Simulation summary

Formula, Symmetry, Case, Theory, Remark, Result
ordered Nb₃Mo₃PbSi₀.₅Ge₀.₅, R3, -, hybrid DFT (HSE06), -, formation energy -0.1 eV per atom
FeV₃, Pm-3n, "nickel substitutional on iron, 1 of 8 replaced", DFT (r2SCAN), -, density of states within about 0.4 eV of the Fermi level 0.784 states/eV per atom
IrV₈, I4/mmm, -, HSEsol, -, density of states within about 0.2 eV of the Fermi level 0.858 states/eV per atom
Ba2In2Bi2P, C2/m, "(010) surface, 4.3 Å film", HISS, -, density of states within about 0.2 eV of the Fermi level 0.516 states/eV per atom
Hf₅CN₄, I4/mmm, "neutral hafnium vacancy (next to 4 C and 2 N), 50-atom host supercell, chemical potentials taken from the elemental phases", DFT (PBEsol), -, formation energy 5.5 eV
Zn₂Mo₃N(001) surface, P4₁32, 6.7 Å thin film, vdW-DF-C09, doubtful: it includes the strain energy of another functional's geometry, surface energy 3.1 J/m²
FeMnScB₂, I-4m2, -, DFT (PBEsol), -, bulk modulus 216 GPa
W₃Ge, Pm-3n, -, r²SCAN+SOC, -, density of states within about 0.4 eV of the Fermi level 0.442 states/eV per atom
InPt₂Pu₂(100) surface, P4/mbm, 7.6 Å thin film, DFT (PBEsol), not the ground state, surface energy 1.5 J/m²
Sb3Te2, R-3m, "neutral Te vacancy, 65-atom cell, Te-rich", DFT (PBEsol), -, formation energy 0.7 eV
SnPtS3Se, Cm, -, DD-RSH-CAM, -, calculated widest gap near the Fermi level 1.363 eV; calculated gap between filled and empty levels 1.363 eV
Rb4AlIn3Bi4H4, P3m1, -, PBEsol0, doubtful: it includes the strain energy of another functional's geometry, energy of mixing from RbInBiH and RbAlBiH in the P3m1 structure 0.995 meV/atom
Zn₄Ag, C2/m, -, DFT (r2SCAN), -, density of states within about 0.2 eV of the Fermi level 0.262 states/eV per atom
PtSSe, R-3m, "vanadium substitutional on platinum, 1 of 8 replaced", r²SCAN+D3(BJ), "doubtful: the moment doesn't fit the electron count, so bands are partly filled on this k-mesh", net spin moment of the cell 1.5 μB; largest spin moment on one atom 1.570 μB
SnCa₂Te₃(100) surface, Immm, 8.9 Å thin film, HISS, -, calculated smallest direct gap 1.344 eV
Au₂MgCa, R-3m, -, PET-MAD-S 1.6 (machine-learned potential), -, formation energy -0.7 eV per atom